[PET-MAD-S 1.6 (machine-learned potential)] Ag3PS4 (Pmn21, no. 31), -1% equibiaxial strain in (100): strain energy = 1.017 meV atom⁻¹, avg. in-plane stress (+ = tension) = -0.774 GPa
[DFT (PBEsol)] Al2In3P4As (R3m, no. 160), using the Ga3Al2P4As cell parameters: calculated E_gap = 0.79 eV
[DFT (PBEsol)] In2NiAgAu2 (P-4m2, no. 115): E_f = 0.04 eV per atom
[hybrid DFT (HSE06)] InBiO3 (R-3), at 2 GPa: calculated direct gap Eg,dir = 2.907 eV